Calculated properties

We ran RPBE at r2SCAN's lattice on the As–B complex (As(Si)–B(Si)) in α-quartz SiO₂ (charge 0, C1 symmetry) (remark: the structure may be metastable in r2SCAN) and found that its average B–O bond length over 3 bonds to the defect B is 1.434 angstrom.